When an Al atom (bonded to 5 O at 1.81 to 1.96 Å; 3.4 Å from the defect's centre; 2.3 Å into the amorphous Al2O3 from the interface) at interstitial O (charge +2; spin moment 2 μB; 0.6 Å into the amorphous Al2O3 from the interface) in a stack of orthorhombic Hf0.5Zr0.5O2(100) on amorphous Al2O3 is calculated with hybrid DFT (HSE06) (remark: one small model of the interface; the alloy is an ordered stand-in; a lower structure may be missing), the ground-state Al partial charge from intrinsic atomic orbitals is 1.32 e. When an Al atom (bonded to 4 O at 1.70 to 1.79 Å; 2.1 Å from the defect's centre; 0.2 Å into the amorphous InGaZnO4 from the interface) at an O vacancy (charge +2; 0.2 Å into the amorphous InGaZnO4 from the interface) in a stack of a-Al2O3-coated a-InGaZnO4 is calculated with hybrid DFT (HSE06) (remark: one small model of the interface; includes a wider rearrangement of the stack), the ground-state Al partial charge from intrinsic atomic orbitals is 1.28 e.